DFT results

Calculations on Zn on Si's site next to interstitial H in diamond cubic Si (space group Fd-3m) (charge 0, spin 1/2, about C1 symmetry, nucleus: Si with 4 Si at 2.35 to 2.36 Å, 3.76 Å from the atom with the most spin) with HSE06 (remark: probably depends on the cell's size; the isotropic part lacks core polarization) yield a ²⁹Si A-tensor principal component of least magnitude of -3.90 MHz, an intermediate-magnitude principal value of the ²⁹Si hyperfine tensor of -4.13 MHz and a ²⁹Si HF tensor principal value A_ii (largest in magnitude) of -15.6 MHz.